Simulation summary

Zn₂SSe [#186], P-for-S substitution (P_S), 12.5% P substitution | DFT (PBEsol) | computed maximum gap around the Fermi energy: 1.390 eV | computed E_LUMO − E_HOMO: 0.000 eV
Ge₂Sn₃Si₃ [#160] | DFT (PBEsol) | DOS near EF (about ±0.4 eV): 0.081 states/eV per atom | polycrystalline shear modulus in the Voigt-Reuss-Hill approximation: 36.98 GPa | Hill-averaged Young's modulus: 92.53 GPa | single-crystal elastic constant C11: 113.6 GPa | single-crystal elastic constant C12: 40.55 GPa | single-crystal elastic constant C13: 30.14 GPa
RuNi intermetallic, (100)-oriented film, around 8 Å thick, {111} surface in the parent cubic setting | DFT (PBEsol) | workfunction: 5.1 eV
TaN [P-6m2], (11-20) surface, 5.8 Å film | DFT-LDA | surface energy γ: 3.6 J m⁻²
magnesium zinc oxide (MgZn₅O₆) [#156], neutral missing O atom (v_O) (site 4 of 6), 36-atom host supercell, chemical potentials taken from the elemental phases | DFT (PBE) | formation enthalpy: 3.7 eV
Sn₂SiGeO₈ [#71], P-for-O substitution (P_O) (next to 1 Ge, 1 Si and 1 Sn), 1 of 16 replaced | DFT (PBEsol) | total spin moment per cell: 0.927 Bohr magnetons | maximum spin magnetic moment on a single atom: 0.362 Bohr magnetons
Zn₂STe (112̄0) [#156], d_slab = 6.1 Å | DFT (PBEsol) | surface energy γ: 0.3 J m⁻²
Zr₂N₂ClBr [#160], isolated sheet, 3 monolayers | PBE+D3(BJ) (remark: doubtful) | VBM depth below vacuum: 6.6 eV
In₂AlAs₂Sb (112̄0) [#156], d_slab = 4.3 Å | DFT (PBEsol) | VBM depth below vacuum: 5.2 eV
lithium molybdenum carbide (LiMoC₂) [#166] | r2SCAN meta-GGA | average volume per atom: 11 Å³ per atom
gallium aluminum phosphide (GaAl₂P₃) [#156], Si-for-Ga substitution (Si_Ga), 1 of 4 replaced | DFT (PBEsol) | computed maximum gap around the Fermi energy: 1.272 eV | computed E_LUMO − E_HOMO: 0.000 eV
Mg2Pb [Fm-3m] | r2SCAN meta-GGA | computed band gap: 0.2 eV